DFT results

When AlBe4Cu (space group R-3m) is calculated with DFT (r2SCAN), the mean atomic volume is 9.5 Å^3/atom.

When La2(CN2)NCl (space group Cmmm) is calculated with DFT (PBE), the formation energy is -1.37 eV/atom.

We ran DFT (r2SCAN) on B12Ca3Si2 (space group Cmmm) and found that its formation energy is -0.46 eV/atom.

When AlCOSc (space group P6_3mc) is calculated with DFT (r2SCAN), the density is 3.58 g/cc, the energy relative to competing phases is -36 meV per atom and the cohesive energy per atom is 6.45 eV/atom.

We ran hybrid DFT (HSE06) on Ac2H6Mo (space group Fm-3m) and found that its calculated direct band gap is 1.37 eV.

We ran hybrid DFT (HSE06) on La2Se3 (lanthanum(III) selenide) (space group Pnma) and found that its calculated direct band gap is 1.15 eV, its density is 6.06 g/cc and its energy relative to competing phases is -95 meV per atom. When La2Se3 (I-43d) is measured, the band gap is 2.3 eV. When La2Se3 (cubic, I-43d) is measured, the density is 6.15 g/cm³.

When CsCuCl3 (cesium copper trichloride) (space group C2/c) is calculated with r2SCAN+rVV10, the largest local moment is 0.58 μ_B, the J_s is 0.00 T and the energetic preference for ferromagnetism over the lowest-lying alternative ordering is -4 meV per magnetic atom. In the lab, CsCuCl3 (phase not stated) shows an ordered moment of 0.58 μB (for Cu, 4.2 K, neutron diffraction).

We ran r2SCAN+U, with Eu²⁺ and U = 5 eV on Cl2Eu2Te (space group P-3m1) and found that its position of the lowest unoccupied 4f level (r2SCAN+U) is 9.7 eV and its uppermost filled 4f level position calculated with r2SCAN + Hubbard U is -0.5 eV.